Computed values

SevenNet-l3i5 (machine-learned potential) predicts that La$_{4}$O$_{2}$SSe$_{3}$ in Pmc2$_{1}$ has an isotropic aggregate V$_{S}$ of 1.802 km/s and a θ$_{D}$ from elastic constants of 205.3 K.

GFN1-xTB (tight binding) gives ordered GaP$_{0.5}$Sb$_{0.25}$As$_{0.25}$ in I$\bar{4}$ an isotropic aggregate V$_{S}$ of 2.616 km/s and a θ$_{D}$ from elastic constants of 300.0 K.